[HSE06] RaMg2S3 (space group Immm): calculated electronic band gap = 3.2 eV
[rev-vdW-DF2] orthorhombic Sc4SbS2 (space group Cmcm): calculated electronic band gap = 0.0 eV
[HSE03] LaRhPdSbAs, (100) film, about 9 Å thick (on the ordered crystal's own axes), with Ni for the outermost Rh: calculated electronic band gap = 0.0 eV
[r2SCAN+SOC] trigonal Zr2NbCN2 (space group P-3m1): calculated electronic band gap = 0.0 eV
[HSE06] Co4NiAl5 (space group P4/mmm), (110) surface, 6.0 Å film: calculated electronic band gap = 0.0 eV
[r2SCAN] tetragonal BaMgAgGe2 (space group I-4m2), (100) surface plane, 9.0 Å film: calculated electronic band gap = 0.0 eV
[PBEsol+DMFT] monoclinic ZrVSe4 (space group P2_1), (100) surface plane, 11.1 Å film: calculated electronic band gap = 0.0 eV
[HSE06] rhombohedral CsRhSe2 (space group R3m), (11-20) surface plane, 7.8 Å film: calculated electronic band gap = 1.3 eV
[HSE06] orthorhombic CsKC2 (space group Pnma), (010) surface plane, 11.7 Å film: calculated electronic band gap = 3.4 eV
[HSE06] Rb2MnI6 (space group Fm-3m), (111) surface, 6.4 Å film: calculated electronic band gap = 0.5 eV
[HSE06] K2H2SSe (space group P-1): calculated electronic band gap = 4.1 eV
[B3LYP] orthorhombic SrYCuSTe2 (space group Cmcm): calculated electronic band gap = 1.8 eV
[optB88-vdW] trigonal SrAu2AgZn2 (space group P-3m1): calculated electronic band gap = 0.0 eV
[HSE06] tetragonal TiVAs (space group P4/nmm), (101) surface plane, 9.5 Å film: calculated electronic band gap = 0.0 eV
[r2SCAN+rVV10] AuAsTe (space group Pca21), sheet, 2 layers: calculated electronic band gap = 0.6 eV
[PBEsol] rhombohedral Rb3Ag3As2 (space group R-3m): calculated electronic band gap = 1.3 eV
[HSE06] orthorhombic PdGa3 (space group Cmcm), (100) surface plane, 8.5 Å film: calculated electronic band gap = 0.0 eV
[HSEsol] orthorhombic Pd6CuZn2 (space group Fmmm): calculated electronic band gap = 0.0 eV
[HSE06] tetragonal BaMg2AgZn (space group I4mm), (100) surface plane, 6.8 Å film: calculated electronic band gap = 0.0 eV
[HSE06] Sc3Ga2N5, (001) film, about 8 Å thick ({110} on the underlying cubic axes), with P for the outermost N: calculated electronic band gap = 0.0 eV
[r2SCAN] Y4InSe2S (space group I4/mmm): calculated electronic band gap = 0.0 eV
[HSE06] KMg2Cd2As3 (space group R-3m), (11-20) surface, 4.4 Å film: calculated electronic band gap = 1.9 eV
[optB88-vdW] tetragonal CsTl2NbTe4 (space group I-42m), (100) surface plane, 8.2 Å film: calculated electronic band gap = 1.4 eV
[HSE06] cubic ZrCoNiSn (space group F-43m), (110) surface plane, 8.8 Å film: calculated electronic band gap = 0.0 eV